RPBE run on Mo [No. 229], migration of the Ga_{Mo}–Va_{Mo} pair, path: the lowest for long-range travel (remark: the same calculation in PBEsol missed its lab check) finished: ΔVm (> 0 if the migration barrier rises under compression) = 0.0 Å3, minimum ∂Em/∂ε_biax over orientations, (110) plane, tensile strain positive = -47 meV/%, biaxial strain sensitivity of the activation energy for migration, (110) plane, tension positive, signed maximum over orientations = 43 meV/%, (∂Em/∂ε)_min over orientations, uniaxial stress along [100], tension positive = -19 meV/%, max. dE_m/dε over orientations (uniaxial stress ∥ [100], tensile ε > 0) = 10 meV/%
rev-vdW-DF2 run on β-Si3N4(0001) with 6.0 NH2 and 6.0 NH per nm², band of the O-C stretch of CH3 bonded to O (one mode per cell) at the reacting site after the step N-H* + Hf(MeCp)2Me(OMe) → N-Hf(MeCp)2(OMe)* + CH4, 1.5 nm² cell (remark: not checked against measurements; the product may have lower forms) finished: out-of-plane IR intensity per cell = 1.3 km/mol
harmonic transition-state theory on optB88-vdW//rev-vdW-DF2 run on the reaction H2O* → OH* + H* on Ir(111) precovered with 5.8 O per nm², 1.03 nm² cell (remark: the same calculation in rev-vdW-DF2 missed its lab check on clean surfaces' barriers) finished: log10 of the forward rate constant in s⁻¹ at 200 °C = 2.6, log10 of the forward rate constant in s⁻¹ at 300 °C = 4.3, log10 of the forward rate constant in s⁻¹ at 400 °C = 5.5, 300 °C reverse rate constant per site at unit coverages, log10(k/s⁻¹) = 7.4
PBEsol on r2SCAN geometries run on Ti2AlC [No. 194], Si diffusion via vacancies, substitutional on the Al site, paired with V_Al (remark: not checked against measurements) finished: binding energy of the solute–vacancy pair (positive values mean binding) = 0.09 eV
ωB97M-V//ωB97X-D3(BJ) run on gas-phase dissociative ionization e⁻ + SnMe3(vinyl) → SnMe3⁺ + C2H3 + 2 e⁻ (remark: not checked against measurements) finished: reaction threshold energy from thermochemistry at 0 K = 9.62 eV
RPBE//r2SCAN+rVV10 run on non-crystalline Si2N2O with functional groups at areal densities of 1.7 nm⁻² (NH2), 3.4 nm⁻² (OH) and 3.4 nm⁻² (NH), etch step (*NH)(*O)SiF2 + H2O(g) → (*O)SiF2(OH) + *NH2 (H2O breaking the Si-N back bond; once the site has reacted with 1 HF), at the Si that starts bonded to F at 1.58, F at 1.60, O at 1.62 and N at 1.68 Å, whose 1.68 Å bond breaks, 1.18 nm² cell (remark: not checked against measurements; one patch of a glass that a learned potential made; one site of one small amorphous model; the surface is metastable, as it has a lower form) finished: energy of adsorption before reaction (negative = favourable) = -0.18 eV, reaction energy at the most favourable site found (product relative to separated reactants) = 1.09 eV
r2SCAN run on wurtzite Al0.67Sc0.33N doped with 8.33% Y on the cation sites, (0001) growth plane, 0% biaxial strain, disorder represented by a single quasi-random Al28Sc16Y4N48 supercell (remark: the same calculation in HSE06 missed its lab check) finished: calculated bandgap (counting any defect levels) = 3.5 eV
LDA run on Mg-Si co-doped wurtzite AlN with 16.7% Mg and 16.7% Si on the cation sites, (0001) growth plane, 0% biaxial strain, disorder represented by a single quasi-random Al32Mg8Si8N48 supercell (remark: not checked against measurements) finished: stiffened longitudinal acoustic velocity along c = 10.55 km s⁻¹
rev-vdW-DF2 run on *AlHF → *AlH + *F over W(110) (remark: this method missed its lab check) finished: Ea from the adsorbed reactant = 1.16 eV
transition-state theory on rev-vdW-DF2//r2SCAN+rVV10 run on OH-terminated amorphous HfO2 (6.7 OH nm⁻²), reaction O-H* + Hf(MeCp)2Me2 → O-Hf(MeCp)2Me* + CH4 (Hf(MeCp)2Me2 = dimethylbis(methylcyclopentadienyl)hafnium) at a full inhibitor layer of acetic acid (bound by AcOH + OH* → C2H3O2* + H2O; 6.7 per nm²), less one molecule per cell,, supercell area 1.19 nm², p_gas = 10 Pa (remark: not checked against measurements; a surface atom is drawn up, over an unknown barrier; an unconfirmed saddle; one patch of a glass that a learned potential made; with estimated vibrations) finished: base-10 logarithm of the per-site net rate in s⁻¹ at 150 °C, assuming no competing reactions = -11.4, base-10 logarithm of the per-site net rate in s⁻¹ at 250 °C, assuming no competing reactions = -9.6, base-10 logarithm of the per-site net rate in s⁻¹ at 350 °C, assuming no competing reactions = -8.4
r2SCAN on r2SCAN+rVV10 geometries run on adsorbate-free Ru(0001), C atom (bonded to H, O and C, and to Ru of the surface) of intact adsorbed benzaldehyde, adsorbed at a surface density of 0.99 × 10¹⁴ per cm² finished: Bader effective charge of carbon in the ground state = 0.48 e, net Bader charge of the core-ionized carbon atom, core-hole charge included = -0.58 e, adsorbate Bader electron gain in the core-hole state (overstates charge transfer) = 0.88
r2SCAN run on nitrogen substituting for oxygen in amorphous indium gallium zinc oxide (In:Ga:Zn = 1:4:1), local environment of the original O: Zn–O 1.96 and 1.98 Å, Ga–O 2.02 Å, In–O 2.17 Å (remark: a learned potential made the glass; not checked against measurements, and a related check on crystals missed; one site in one model; includes a lasting rearrangement of the glass) finished: charge-state transition level (−1/+1) referenced to the VBM = 1.03 eV
ωB97M-V//ωB97X-D3(BJ) run on gas-phase dissociative electron attachment e⁻ + MeC≡CMe → CH3CCCH2 + H⁻, parent molecule: 2-butyne (remark: not checked against measurements) finished: reaction threshold energy from thermochemistry at 0 K = 3.05 eV
r2SCAN run on tetragonal polymorph of ZrO2 (P42/nmc), pinned to the (001) surface mesh of the polar phase at +1% biaxial strain, own lowest-energy film orientation (remark: the same calculation in r2SCAN+rVV10 missed its lab check) finished: film energy relative to the polar orthorhombic phase (Pca2_1) film = 36.9 meV per formula unit
LAK on r2SCAN geometries run on a-InGaZnO (In:Ga:Zn = 1:1:4), O atom (bonded to 2 In and 2 Zn; 2.88 Å from the defect) at an O vacancy (charge 0; the missing O was bonded to 1 In, 1 Ga and 1 Zn; nearest metals In at 1.1 Å, Zn at 1.8 Å, Ga at 2.9 Å, Zn at 3.1 Å and Zn at 3.3 Å) (remark: such values missed their lab check; a learned potential made the glass) finished: ¹⁷O quadrupolar coupling constant C_Q = 3.34 MHz
r2SCAN+rVV10 run on amorphous Al2O3 with 7.2 OH per nm², reaction O-H* + Mo(MeCp)(CO)2(NO) → O-Mo(CO)2(NO)* + MeCpH (Mo(MeCp)(CO)2(NO) = dicarbonyl(methylcyclopentadienyl)(nitrosyl)molybdenum) at a full inhibitor layer of aniline (bound by aniline + OH* → C6H6N* + H2O; 4.5 per nm²), less one molecule per cell,, 1.11 nm² cell (remark: not checked against measurements; from a constrained structure, not a true saddle; one patch of a glass that a learned potential made; the slab has a lower form) finished: ETS relative to the separated reactants = 4.17 eV, activation barrier from the adsorbed state = 4.82 eV, TS energy on the inhibited surface relative to that on the uninhibited surface, each at its best site = 3.99 eV
r2SCAN run on V_O near the a-Al2O3/a-InGa3Zn2O8 interface, mixed Ga/Zn coordination (2 Ga, 2 Zn), 5.0 Å inside a-InGa3Zn2O8 from interface 1 (remark: one site in one model; shallow levels aren't counted; includes a wider rearrangement of the stack; a lower structure may be missing) finished: preferred charge state for a Fermi level at the valence band top of amorphous InGa3Zn2O8 = 2 e, stable defect charge for the Fermi level at the bottom of the conduction band of amorphous InGa3Zn2O8 = 0.00 e
HSE06 ΔSCF on r2SCAN geometries run on HfZrO4 [Pc], interstitial N, polar orthorhombic phase, Hf and Zr in alternate (001) planes, charge -1, on the O site with 2 Zr at 2.04 to 2.16 Å and 1 Hf at 2.13 Å, atom: Hf with 7 O at 2.04 to 2.87 Å and 1 N at 2.15 Å, 2.2 Å from the defect (remark: such values missed their lab check, which had only other elements; the frozen core may make Hf's shifts 10 to 20% too large) finished: ΔEB(Hf 4f) relative to the perfect crystal = -0.40 eV
a mean-field microkinetic model on optB88-vdW//rev-vdW-DF2 (worse than guessing on published processes) run on two-step rhodium thermal ALD on a Rh(111) substrate with a RhCl3–AlH3(N(CH3)3) pulse sequence, doses: 10 Pa for 2 s then 100 Pa for 10 s, with 5 s purges (remark: this model missed its lab check; some by-products' volatility is assumed; saturation is unsure, as dense layers rebuild the surface; growth, with solid RhAl favoured; the co-reactant alone keeps depositing its own metal; not yet steady) finished: net Rh growth per cycle at 100 °C = 2.5 atoms/nm²
HISS run on N on O's site in amorphous InGaZnO4 of low density (4.75 g/cm³), at an O site originally bonded to Ga at 1.86 Å, Ga at 1.89 Å, In at 2.23 Å (remark: a learned potential made the glass; not checked against measurements, and a related check on crystals missed; one site in one model; includes a lasting rearrangement of the glass) finished: charge-state transition level (−1/+1) under the CBM = 1.33 eV, charge-state transition level (−1/+1) referenced to the VBM = 2.26 eV
ωB97M-V//PBE0-D3(BJ) run on gas-phase reaction Ga(OEt)3 → GaH(OEt)2 + MeCHO (remark: not checked against measurements) finished: reaction enthalpy ΔHr at T = 298 K = 99.1 kJ/mol, Gibbs free energy change of the reaction at 298 K and 1 bar = 43 kJ/mol, Gibbs free energy change of the reaction at 500 K and 1 bar = 2 kJ/mol, Gibbs free energy change of the reaction at 700 K and 1 bar = -40 kJ/mol
RPBE run on fluorite-type CoSi2 [Fm-3m], Al migration by the vacancy mechanism, path: the lowest for long-range travel, on Co's site, paired with a vacancy of Co (remark: not checked against measurements) finished: migration energy barrier = 2.64 eV
ωB97M-V//ωB97X-D3(BJ) run on gas-phase dissociative electron attachment e⁻ + MnCpF → MnF + Cp⁻ (remark: not checked against measurements) finished: reaction threshold energy from thermochemistry at 0 K = 1.57 eV
optB88-vdW//rev-vdW-DF2 run on adsorbed layer of SiCl on Si-terminated C54-TiSi2(111), periodic surface cell of 1.36 square nanometres (remark: not checked against measurements) finished: average formation energy ΔE_form per adsorbed species at 0.7 adsorbates/nm², with gaseous SiH4, HCl and H2 as references = -0.89 eV, average formation energy ΔE_form per adsorbed species at 7.3 adsorbates/nm², with gaseous SiH4, HCl and H2 as references = -1.16 eV
r2SCAN with semicore states run on a-InGaZnO (In:Ga:Zn = 1:3:2), Ga atom (bonded to 4 O at 1.81 to 1.87 Å), defect-free, melt-quenched sample 2 (remark: such values missed their lab check; a learned potential made the glass) finished: quadrupole interaction constant C_Q of the ⁷¹Ga nucleus = 15.6 MHz
a collision-limit estimate on ωB97M-V//PBE0-D3(BJ) run on gas-phase reaction [ZnCl(SH)]2 → 2 ZnCl(SH) (remark: not checked against measurements) finished: log10 k∞ (s⁻¹), upper bound, 200 °C = 8.1, log10 k∞ (s⁻¹), upper bound, 300 °C = 9.9, log10 k∞ (s⁻¹), upper bound, 400 °C = 11.2
r2SCAN-D4//ωB97X-D3(BJ) run on the gas-phase dissociative electron attachment e⁻ + i-C3F7CN → (CF3)2CCN + F⁻, parent molecule: heptafluoroisobutyronitrile (remark: not checked against measurements) finished: reaction threshold energy from thermochemistry at 0 K = 0.61 eV
rev-vdW-DF2//r2SCAN+rVV10 run on OH-terminated α-cristobalite SiO2(101), 4.9 single SiOH/nm², reaction O-H* + B2H6 → O-B2H5* + H2 (first ligand exchange), 1.63 nm² simulation cell (remark: r2SCAN+rVV10 missed its lab check on barriers; a lower path may exist; other bonds change too) finished: activation energy from the adsorbed state = 0.89 eV, ETS relative to separated reactants = 0.63 eV, barrier for the back reaction of the adsorbed products = 0.66 eV, overall barrier height, largest energy difference between any state and a later, higher one, counting desorption = 0.89 eV
RPBE//rev-vdW-DF2 run on the reaction Ru(CH3C(O)CC(CH3)O)(acac)* → Ru(acac)* + CH3C(O)CC(CH3)O* on Al-terminated RuAl(100), acac: acetylacetonate (remark: this method puts whole depositions too far uphill) finished: ΔrE for separately adsorbed species = -0.03 eV
HSE06-D3(BJ)//r2SCAN+rVV10 run on bulk CuCl2 [C2/m], etch reaction CuCl2(s) + NH3(g) → CuCl2(NH3)(g) (remark: only r2SCAN+rVV10 has a lab check's verdict) finished: overall ΔE per removed atom = 0.73 eV
r2SCAN run on Mg segregant at the N-terminated Cu(111)/WC-type TaN(0001) coincidence interface, substituting on the most open Cu site, one solute atom per 0.66 nm², matched at 4:3 surface cells, rotated by 30°, TaN strained by -0.6% and -0.6% (remark: not checked against measurements; an idealized interface, with no sites tried inside the TaN) finished: dopant or impurity segregation energy, bulk Cu substitutional site as zero (negative if trapped) = -0.04 eV
r2SCAN+rVV10 run on short-circuited metal-ferroelectric-metal stack of orthorhombic Pca2_1 Hf0.5Zr0.5O2(001) with SrO-terminated SrVO3(001) on both sides, 8 cation planes thick, ordered alloy, cubic perovskite SrVO3 strained to fit the film, abrupt single-domain model, polarization counted from cubic fluorite, planes counted from the interface that the polarization points away from (remark: not checked against measurements; the electrode is strained by up to 6.8%) finished: out-of-plane component of the cation–anion relative polar displacement for cation layer 2 = 0.33 Å, out-of-plane component of the cation–anion relative polar displacement for cation layer 3 = 0.33 Å, out-of-plane component of the cation–anion relative polar displacement for cation layer 4 = 0.33 Å, out-of-plane component of the cation–anion relative polar displacement for cation layer 5 = 0.33 Å, out-of-plane component of the cation–anion relative polar displacement for cation layer 6 = 0.34 Å, out-of-plane component of the cation–anion relative polar displacement for cation layer 7 = 0.37 Å